| formula | system | method | surface energy [J/m²] |
|---|---|---|---|
| (001)-oriented NaCl-type PuSb surface | 12.3 Å thick layer | PBEsol+SOC | 0.77 |